DFT results

| crystal | space group | functional | incompressibility [GPa] |
|---|---|---|---|
| CrHf5 | P4/mmm | PET-OMat-S (machine-learned potential) | 96 |
| Be2Mg3Se5 | R3m | DFT-PBEsol | 56 |
| Al5Bi2AsSb2 | R3m | PET-OMAD-S (machine-learned potential) | 48 |
| SrAg2GaSi | I4mm | DFT-PBEsol | 74 |